Q: What does optPBE-vdW give for CdSe2Sn (Pmmn) (remark: doubtful)?
A: The extinction coefficient at 589 nm is 2.440.